DFT results

Experimentally, Ga2S3 (γ, F-43m) at ambient pressure has a static permittivity of 7.5 (298 K, infrared reflectivity). α′-gallium sesquisulfide (Cc) (at 2 GPa) was studied in GGA-PBEsol, where its static relative permittivity equals 10.7.
Within r²SCAN, tetragonal GeHfSe₄ (I4₁/a) (ε_[100] = -1.2%, uniaxial) (remark: without LO-TO splitting) is found to have a highest phonon wavenumber at q = 0 (without LO–TO splitting) of 257 cm^-1.
tetragonal AuGa₂La₃ (P4/mmm) was studied in GGA-PBEsol, where its polycrystalline shear modulus in the Voigt-Reuss-Hill approximation equals 22.07 GPa, its modulus of elasticity (Hill average) equals 59.19 GPa, its elastic modulus C11 equals 84.14 GPa, its elastic modulus C12 equals 54.04 GPa, its elastic modulus C13 equals 52.94 GPa and its elastic modulus C33 equals 72.23 GPa.
Within HSE, Nb5Mo (Cmmm) (remark: doubtful: it relaxed to a cell whose proportions differ from the given one's by over 8%) is found to have a cell volume per atom of 17.4 Å³/atom.
Within rVV10, monoclinic Br₂I₂OTe (C2/m) is found to have a polycrystalline shear modulus in the Voigt-Reuss-Hill approximation of 13.14 GPa, a modulus of elasticity (Hill average) of 33.53 GPa and a Poisson's ratio (Voigt–Reuss–Hill average) of 0.276.
tetragonal ordered Hf₃Mo₀.₅W₀.₅Co₂ (I4/mmm) was studied in PET-OMat-S (machine-learned potential), where its E_form equals -0.25 eV atom⁻¹.
Within GGA-PBEsol, Hf2CSe (R-3m) is found to have a Poisson's ratio (Voigt–Reuss–Hill average) of 0.246, a polycrystalline longitudinal elastic wave velocity vl of 5.047 km/s, a polycrystalline transverse sound velocity of 2.928 km/s and a Debye temperature derived from elastic moduli of 386.5 K.
NiAl4 (R-3m) was studied in HSE, where its calculated band-gap energy equals 0.00 eV.
Within HSE, W3Te4S2 (P1) (remark: doubtful) is found to have an effective mass of electrons of 0.71 m₀.
orthorhombic HfS₂ (hafnium disulphide) (Pnma) was studied in optB88-vdW, where its cell volume per atom equals 17.8 Å³/atom.
Within MACE-MPA-0 (machine-learned potential), monoclinic AuBaP₃Si₂ (P2₁/m) (remark: without LO-TO splitting) is found to have a highest phonon wavenumber at q = 0 (without LO–TO splitting) of 396 cm^-1.
Within DFT-LDA, CsInSe2 (I-4m2) is found to have an E_form of -0.91 eV atom⁻¹.
monoclinic CrGaNb₂O₈ (C2/m) was studied in SevenNet-0 (machine-learned potential), where its cell volume per atom equals 13.3 Å³/atom.
trigonal CsF₆RbTe (P3) was studied in PBEsol+D3(BJ), where its mean electronic dielectric constant ε∞ equals 2.459, its long-wavelength refractive index n∞ averaged over polarisation directions equals 1.568 and its linear birefringence (e-ray index minus o-ray index) equals -0.055.
orthorhombic In₆PSb₅ (C222) (at 1 GPa) was studied in GGA-PBEsol, where its lowest q = 0 optical phonon frequency ν_opt (minus sign if imaginary) equals 34.50 cm^-1.
In4GaP2Sb3 (R3m) (-1% biaxial strain in the (0001) plane) was studied in r²SCAN, where its cell volume per atom equals 29.6 Å³/atom.